Relaxed structures from a DFT study of Nb on Si's site at the perfect screw dislocation in Si (Fd-3m)

They can include metastable forms and reference structures, such as a clean host or a free molecule. Learned potentials proposed many of the starting structures, and made any amorphous part.

The defect in the dipole's cell (NbSi575, net moment 1 μB), relaxed in r2SCAN:
576
Lattice="20.3435 -18.8596 1.9249 19.8426 18.8596 -1.9245 0 0 15.3992" pbc="T T T"
Si 28.893 9.819 -0.947
Si 13.282 8.97 -0.703
Si 26.663 9.064 -0.734
Si 13.279 6.612 -0.635
Si 15.501 9.776 -0.558
Si 24.41 13.009 -0.57
Si 17.767 5.875 -0.468
Si 24.452 5.917 -0.541
Si 19.986 6.681 -0.458
Si 19.975 9.038 -0.495
Si 22.197 9.842 -0.536
Si 15.497 12.137 -0.523
Si 22.187 12.201 -0.479
Si 17.716 12.935 -0.44
Si 17.796 3.521 -0.331
Si 17.689 15.291 -0.301
Si 19.901 16.105 -0.28
Si 13.571 -0.451 0.046
Si 15.737 0.363 -0.038
Si 39.039 0.39 0.029
Si 19.832 18.456 -0.023
Si 5.586 0.44 0.089
Si 29.086 0.351 0.259
Si 32.27 0.514 0.341
Si 24.657 -3.505 0.374
Si 13.504 -2.809 0.358
Si 5.482 2.784 0.364
Si 26.88 -2.7 0.508
Si 34.549 3.54 0.458
Si 11.318 -3.698 0.647
Si 7.715 3.506 0.61
Si 11.307 -6.016 0.725
Si 32.317 2.833 0.68
Si 7.71 5.881 0.701
Si 29.15 -6.666 0.823
Si 30.022 6.677 0.864
Si 30.023 9.036 0.931
Si 9.926 6.65 1.043
Si 9.927 9.014 0.96
Si 9.055 -6.682 1.051
Si 27.783 5.959 1.147
Si 31.365 -5.885 1.171
Si 31.341 -3.503 1.249
Si 27.789 3.623 1.196
Si 12.162 9.761 1.181
Si 25.548 9.849 1.235
Si 12.205 2.677 1.345
Si 14.412 5.841 1.334
Si 25.544 12.214 1.303
Si 6.757 -2.664 1.385
Si 16.634 6.645 1.431
Si 23.331 6.703 1.393
Si 16.625 9.003 1.383
Si 23.322 9.061 1.37
Si 18.847 9.806 1.429
Si 14.377 12.92 1.392
Si 4.538 -3.488 1.509
Si 33.57 -2.767 1.529
Si 25.592 2.775 1.504
Si 14.428 3.484 1.483
Si 21.11 5.902 1.472
Si 18.835 12.162 1.478
Si 21.053 12.967 1.47
Si 10.282 -0.547 1.606
Si 18.922 2.735 1.625
Si 21.135 3.545 1.597
Si 21.02 15.321 1.616
Si 25.582 0.415 1.775
Si 16.788 -0.429 1.943
Si 23.394 -0.383 1.88
Si 2.183 0.415 1.921
Si 12.404 0.354 1.88
Si 18.997 0.385 1.884
Si 33.584 -0.427 1.975
Si 6.666 -0.34 2.036
Si 35.774 0.391 1.997
Si 19.149 -16.118 2.204
Si 21.363 -15.306 2.215
Si 21.289 -3.534 2.194
Si 16.835 -2.781 2.178
Si 23.502 -2.723 2.233
Si 21.346 -12.95 2.341
Si 19.097 -6.689 2.336
Si 21.316 -5.887 2.341
Si 14.622 -3.584 2.288
Si 35.676 2.734 2.317
Si 4.356 3.572 2.291
Si 16.899 -12.191 2.393
Si 23.566 -12.149 2.41
Si 16.887 -9.838 2.434
Si 23.567 -9.79 2.438
Si 19.107 -9.044 2.385
Si 14.634 -5.938 2.422
Si 14.678 -12.971 2.496
Si 25.795 -6.629 2.501
Si 10.152 -2.77 2.515
Si 12.416 -9.083 2.634
Si 25.788 -8.984 2.571
Si 12.418 -6.735 2.637
Si 28.051 -3.499 2.554
Si 28.033 -5.865 2.687
Si 8.81 2.865 2.656
Si 31.144 3.581 2.664
Si 28.863 0.553 2.791
Si 31.15 5.923 2.751
Si 8.703 0.559 2.936
Si 28.894 9.835 2.909
Si 7.933 -5.863 3.042
Si 11.06 5.844 3.036
Si 32.509 -6.746 3.093
Si 28.912 2.863 3.073
Si 26.669 6.705 3.127
Si 13.282 8.983 3.15
Si 26.666 9.066 3.132
Si 7.942 -3.495 3.161
Si 30.258 -2.766 3.206
Si 11.061 3.479 3.178
Si 13.287 6.624 3.219
Si 24.447 5.925 3.313
Si 15.504 9.779 3.293
Si 22.193 9.836 3.31
Si 15.496 12.138 3.327
Si 24.406 12.998 3.269
Si 34.702 -3.579 3.444
Si 24.467 3.569 3.424
Si 17.76 5.868 3.378
Si 19.981 6.675 3.387
Si 19.971 9.033 3.352
Si 22.184 12.194 3.367
Si 17.715 12.938 3.414
Si 3.386 -2.719 3.493
Si 15.567 2.699 3.466
Si 22.254 2.766 3.54
Si 17.785 3.511 3.513
Si 36.919 -2.781 3.569
Si 17.686 15.294 3.556
Si 19.898 16.106 3.58
Si 26.807 -0.337 3.682
Si 3.228 -0.38 3.837
Si 20.115 -0.4 3.831
Si 15.61 0.357 3.82
Si 22.31 0.414 3.785
Si 13.384 -0.457 3.927
Si 36.907 -0.431 3.859
Si 5.396 0.434 3.909
Si 39.101 0.388 3.88
Si 19.832 18.454 3.873
Si 32.52 0.378 3.96
Si 22.488 -16.095 4.114
Si 17.956 -3.563 4.118
Si 20.167 -2.751 4.088
Si 30.403 -0.552 4.149
Si 18.047 -15.328 4.17
Si 24.644 -3.485 4.22
Si 13.491 -2.8 4.207
Si 5.467 2.791 4.217
Si 18.017 -12.972 4.296
Si 24.686 -12.934 4.337
Si 20.236 -12.172 4.278
Si 20.227 -9.815 4.312
Si 22.449 -9.014 4.348
Si 15.761 -6.713 4.336
Si 22.444 -6.655 4.291
Si 17.979 -5.916 4.254
Si 26.865 -2.665 4.328
Si 34.529 3.507 4.296
Si 15.765 -9.067 4.375
Si 24.666 -5.848 4.38
Si 32.308 2.707 4.45
Si 13.548 -12.209 4.467
Si 26.909 -12.154 4.504
Si 13.546 -9.862 4.519
Si 26.911 -9.8 4.512
Si 11.258 -3.521 4.462
Si 7.654 3.68 4.496
Si 11.266 -5.895 4.561
Si 7.667 5.998 4.566
Si 29.149 -6.694 4.676
Si 30.011 6.694 4.726
Si 29.141 -9.051 4.755
Si 9.929 9.013 4.81
Si 30.017 9.048 4.788
Si 9.05 -6.662 4.909
Si 9.921 6.657 4.888
Si 31.401 -6.028 5.004
Si 27.796 5.909 5.02
Si 12.164 9.75 5.05
Si 31.411 -3.707 5.067
Si 27.796 3.543 5.087
Si 25.534 9.868 5.081
Si 6.765 -2.696 5.207
Si 12.215 2.647 5.224
Si 14.411 5.831 5.188
Si 23.321 6.706 5.243
Si 16.628 8.995 5.231
Si 23.316 9.063 5.22
Si 25.531 12.223 5.155
Si 4.543 -3.504 5.348
Si 14.436 3.468 5.34
Si 21.102 5.905 5.321
Si 16.635 6.636 5.282
Si 18.85 9.803 5.28
Si 18.84 12.161 5.329
Si 14.379 12.904 5.252
Si 21.06 12.968 5.32
Si 33.59 -2.811 5.385
Si 25.577 2.787 5.356
Si 21.126 3.55 5.444
Si 8.682 0.529 5.459
Si 18.914 2.738 5.471
Si 21.03 15.325 5.466
Si 25.67 0.436 5.6
Si 6.56 -0.373 5.744
Si 16.787 -0.431 5.746
Si 23.451 -0.373 5.723
Si 18.979 0.386 5.708
Si 33.661 -0.459 5.782
Si 2.193 0.411 5.832
Si 35.824 0.363 5.828
Si 12.303 0.323 5.875
Si 21.288 -3.529 6.046
Si 16.829 -2.78 6.019
Si 19.171 -16.12 6.056
Si 21.381 -15.312 6.066
Si 14.618 -3.587 6.134
Si 23.501 -2.715 6.085
Si 35.676 2.707 6.148
Si 4.354 3.569 6.15
Si 21.357 -12.956 6.192
Si 16.89 -12.201 6.244
Si 19.104 -9.045 6.237
Si 19.096 -6.69 6.19
Si 21.315 -5.885 6.192
Si 23.575 -12.156 6.262
Si 16.883 -9.845 6.286
Si 23.566 -9.8 6.287
Si 25.784 -6.66 6.343
Si 14.635 -5.939 6.265
Si 14.668 -12.997 6.351
Si 25.793 -9.021 6.414
Si 12.41 -6.717 6.441
Si 28.001 -3.516 6.368
Si 8.818 2.752 6.364
Si 12.409 -9.071 6.461
Si 28.009 -5.881 6.526
Si 10.162 -2.88 6.509
Si 31.123 3.496 6.471
Si 30.351 -0.589 6.645
Si 31.137 5.866 6.577
Si 10.266 -0.575 6.783
Si 28.888 9.832 6.763
Si 7.916 -5.86 6.902
Si 30.243 -2.9 6.896
Si 11.042 5.84 6.881
Si 32.511 -6.765 6.976
Si 7.913 -3.495 7.04
Si 28.892 2.796 7.017
Si 11.029 3.474 7.002
Si 26.651 6.737 6.951
Si 13.281 8.963 7.006
Si 26.655 9.083 6.967
Si 13.279 6.607 7.07
Si 15.505 9.762 7.142
Si 24.412 13.003 7.131
Si 17.769 5.875 7.233
Si 24.44 5.929 7.159
Si 19.989 6.679 7.244
Si 19.976 9.036 7.206
Si 22.198 9.84 7.164
Si 15.502 12.117 7.176
Si 22.188 12.199 7.222
Si 34.703 -3.599 7.305
Si 3.405 -2.723 7.338
Si 15.587 2.706 7.327
Si 24.453 3.574 7.278
Si 17.716 12.931 7.265
Si 36.909 -2.787 7.43
Si 22.242 2.768 7.387
Si 17.8 3.521 7.371
Si 17.686 15.289 7.407
Si 19.897 16.103 7.427
Si 26.618 -0.384 7.635
Si 32.357 0.311 7.631
Si 22.286 0.414 7.607
Si 3.356 -0.381 7.708
Si 13.576 -0.449 7.746
Si 20.082 -0.401 7.667
Si 36.85 -0.441 7.743
Si 15.744 0.365 7.664
Si 39.041 0.382 7.749
Si 19.81 18.452 7.703
Si 5.583 0.438 7.796
Si 28.717 0.57 7.834
Si 20.157 -2.751 7.936
Si 22.486 -16.095 7.981
Si 18.042 -15.336 8.012
Si 17.946 -3.561 7.966
Si 18.015 -12.982 8.142
Si 20.233 -12.179 8.124
Si 22.435 -6.667 8.14
Si 17.969 -5.917 8.104
Si 24.63 -3.511 8.066
Si 13.507 -2.806 8.059
Si 5.48 2.782 8.068
Si 34.513 3.472 8.121
Si 24.687 -12.936 8.199
Si 20.224 -9.824 8.16
Si 15.755 -9.074 8.225
Si 22.444 -9.023 8.196
Si 15.749 -6.718 8.187
Si 24.656 -5.87 8.226
Si 26.844 -2.705 8.187
Si 13.526 -12.217 8.31
Si 11.32 -3.694 8.349
Si 32.295 2.646 8.251
Si 7.714 3.504 8.311
Si 26.902 -12.139 8.403
Si 13.526 -9.854 8.363
Si 26.904 -9.791 8.389
Si 11.307 -6.011 8.428
Si 7.708 5.877 8.402
Si 29.136 -6.695 8.518
Si 29.14 -9.054 8.605
Si 30.018 6.674 8.566
Si 30.024 9.035 8.634
Si 9.924 6.645 8.745
Si 9.922 9.007 8.661
Si 9.053 -6.672 8.757
Si 31.364 -5.966 8.845
Si 31.354 -3.618 8.892
Si 27.752 3.698 8.913
Si 27.762 6.014 8.86
Si 12.154 9.759 8.889
Si 25.549 9.848 8.945
Si 12.206 2.678 9.047
Si 14.412 5.843 9.041
Si 25.545 12.213 9.009
Si 6.758 -2.665 9.086
Si 16.636 6.643 9.134
Si 23.332 6.704 9.102
Si 16.627 8.999 9.087
Si 23.321 9.062 9.074
Si 18.848 9.803 9.131
Si 14.373 12.887 9.088
Si 4.54 -3.492 9.21
Si 33.556 -2.834 9.229
Si 25.571 2.794 9.204
Si 14.429 3.485 9.187
Si 21.111 5.901 9.177
Si 18.836 12.159 9.181
Si 21.054 12.965 9.171
Si 10.286 -0.546 9.306
Si 18.925 2.736 9.331
Si 21.139 3.545 9.307
Si 21.021 15.319 9.318
Si 25.488 0.433 9.491
Si 33.414 -0.494 9.579
Si 16.792 -0.429 9.65
Si 23.328 -0.383 9.589
Si 2.167 0.411 9.637
Si 12.408 0.355 9.581
Si 19.002 0.386 9.596
Si 6.67 -0.341 9.738
Si 35.644 0.345 9.672
Si 19.149 -16.125 9.909
Si 21.361 -15.311 9.92
Si 21.279 -3.54 9.894
Si 16.837 -2.781 9.881
Si 23.488 -2.725 9.931
Si 21.343 -12.956 10.043
Si 19.09 -6.7 10.036
Si 21.308 -5.895 10.041
Si 14.623 -3.584 9.99
Si 35.634 2.695 9.999
Si 4.352 3.57 9.995
Si 16.879 -12.219 10.088
Si 23.561 -12.156 10.112
Si 16.876 -9.859 10.133
Si 23.56 -9.8 10.138
Si 19.097 -9.057 10.085
Si 14.635 -5.938 10.124
Si 14.655 -13.022 10.184
Si 25.777 -6.648 10.197
Si 27.998 -3.537 10.216
Si 10.153 -2.768 10.217
Si 12.415 -9.082 10.335
Si 25.778 -8.999 10.269
Si 12.419 -6.734 10.338
Si 28.745 0.603 10.264
Si 31.157 3.48 10.292
Si 28.01 -5.894 10.377
Si 8.811 2.866 10.357
Si 31.157 5.849 10.418
Si 8.707 0.561 10.636
Si 28.896 9.832 10.612
Si 7.932 -5.86 10.747
Si 28.908 2.867 10.746
Si 11.059 5.846 10.738
Si 32.492 -6.747 10.807
Si 30.217 -2.862 10.771
Si 26.668 9.066 10.849
Si 7.944 -3.492 10.864
Si 11.061 3.481 10.88
Si 13.284 6.632 10.924
Si 26.675 6.706 10.859
Si 13.276 8.995 10.86
Si 24.451 5.924 11.023
Si 15.503 9.778 10.996
Si 22.194 9.835 11.014
Si 15.493 12.135 11.032
Si 24.407 12.997 10.972
Si 34.699 -3.624 11.136
Si 24.478 3.568 11.144
Si 17.761 5.868 11.082
Si 19.982 6.674 11.092
Si 19.973 9.031 11.054
Si 22.186 12.193 11.069
Si 17.712 12.938 11.113
Si 3.388 -2.722 11.193
Si 15.569 2.698 11.168
Si 17.787 3.511 11.218
Si 36.896 -2.787 11.274
Si 26.787 -0.336 11.339
Si 22.264 2.764 11.252
Si 17.681 15.295 11.254
Si 19.893 16.107 11.277
Si 30.17 -0.654 11.501
Si 3.232 -0.381 11.539
Si 15.613 0.356 11.524
Si 22.32 0.415 11.523
Si 13.385 -0.457 11.629
Si 20.123 -0.4 11.552
Si 36.779 -0.437 11.57
Si 32.374 0.324 11.625
Si 5.399 0.435 11.609
Si 39.012 0.377 11.588
Si 19.813 18.456 11.555
Si 22.482 -16.098 11.82
Si 17.958 -3.567 11.82
Si 20.171 -2.753 11.794
Si 18.013 -15.352 11.864
Si 24.645 -3.487 11.912
Si 13.492 -2.8 11.908
Si 5.469 2.793 11.917
Si 18 -12.992 11.993
Si 24.683 -12.936 12.039
Si 20.222 -12.184 11.977
Si 20.219 -9.825 12.012
Si 22.442 -9.02 12.048
Si 15.759 -6.722 12.036
Si 22.439 -6.66 11.99
Si 17.977 -5.921 11.955
Si 26.865 -2.663 12.007
Si 34.498 3.48 11.983
Si 15.759 -9.079 12.073
Si 24.662 -5.852 12.078
Si 32.275 2.668 12.15
Si 13.539 -12.235 12.153
Si 26.908 -12.156 12.205
Si 13.541 -9.882 12.213
Si 26.908 -9.801 12.212
Si 11.259 -3.521 12.162
Si 7.655 3.683 12.197
Si 11.266 -5.895 12.262
Si 7.669 6.002 12.267
Si 29.138 -6.692 12.375
Si 30.029 6.656 12.406
Si 29.139 -9.05 12.454
Si 9.929 9.024 12.512
Si 30.024 9.019 12.475
Si 9.051 -6.664 12.61
Si 9.922 6.666 12.589
Si 31.376 -5.987 12.71
Si 27.824 5.858 12.731
Si 31.326 -3.643 12.759
Si 27.854 3.471 12.822
Si 12.155 9.786 12.754
Si 25.536 9.868 12.79
Si 6.767 -2.694 12.907
Si 12.215 2.648 12.923
Si 14.41 5.831 12.887
Si 23.324 6.704 12.95
Si 16.626 8.999 12.934
Si 23.317 9.062 12.923
Si 25.532 12.223 12.86
Si 14.372 12.923 12.948
Si 4.546 -3.505 13.048
Si 33.552 -2.86 13.05
Si 14.435 3.468 13.039
Si 21.105 5.904 13.025
Si 16.633 6.639 12.983
Si 18.849 9.804 12.979
Si 18.839 12.162 13.026
Si 21.06 12.97 13.018
Si 25.614 2.769 13.066
Si 8.685 0.531 13.157
Si 18.917 2.736 13.175
Si 21.131 3.548 13.151
Si 21.031 15.327 13.161
Si 25.772 0.426 13.337
Si 6.566 -0.372 13.442
Si 23.521 -0.373 13.445
Si 18.981 0.385 13.42
Si 33.506 -0.536 13.495
Si 16.789 -0.433 13.451
Si 2.181 0.413 13.52
Si 12.301 0.323 13.574
Si 35.682 0.366 13.574
Si 21.302 -3.528 13.749
Si 16.83 -2.783 13.72
Si 19.14 -16.13 13.755
Si 21.359 -15.321 13.765
Si 14.618 -3.59 13.833
Si 23.523 -2.717 13.791
Si 4.353 3.573 13.847
Si 21.346 -12.964 13.89
Si 16.876 -12.215 13.94
Si 19.099 -9.05 13.937
Si 19.097 -6.692 13.89
Si 21.318 -5.885 13.893
Nb 30.936 -0.535 13.945
Si 35.629 2.719 13.863
Si 14.652 -13.016 14.044
Si 23.566 -12.161 13.961
Si 16.877 -9.854 13.984
Si 23.562 -9.805 13.987
Si 25.781 -6.663 14.043
Si 14.634 -5.944 13.963
Si 25.789 -9.023 14.114
Si 12.41 -6.725 14.138
Si 27.985 -3.519 14.057
Si 8.82 2.753 14.063
Si 12.41 -9.082 14.155
Si 28.004 -5.88 14.228
Si 10.161 -2.88 14.209
Si 31.155 3.496 14.2
Si 31.15 5.865 14.277
Si 10.266 -0.575 14.483
Si 7.917 -5.86 14.601
Si 30.176 -2.824 14.644
Si 11.043 5.844 14.579
Si 26.669 6.711 14.649
Si 32.492 -6.715 14.688
Si 7.913 -3.495 14.74
Si 28.988 2.647 14.74
Si 11.03 3.477 14.7
Si 34.685 -3.577 15.002
Si 3.406 -2.72 15.034
Si 15.585 2.704 15.024
Si 24.473 3.56 14.979
Si 36.901 -2.781 15.123
Si 22.257 2.763 15.087
Si 22.321 0.409 15.311
Si 3.36 -0.378 15.393
Si 20.105 -0.401 15.369
Si 26.841 -0.372 15.369
Si 36.844 -0.433 15.427
Si 20.165 -2.751 15.636
Si 22.482 -16.093 15.675
Si 18.015 -15.346 15.714
Si 17.951 -3.559 15.665
Si 18.003 -12.986 15.841
Si 20.225 -12.183 15.822
Si 22.442 -6.663 15.841
Si 17.972 -5.915 15.803
Si 24.688 -12.931 15.897
Si 20.223 -9.824 15.859
Si 15.757 -9.072 15.923
Si 22.445 -9.021 15.896
Si 15.752 -6.716 15.886
Si 24.666 -5.864 15.928
Si 13.534 -12.214 16.009
Si 26.905 -12.13 16.102
Si 13.53 -9.852 16.061
Si 26.911 -9.778 16.089
Si 29.148 -9.032 16.307
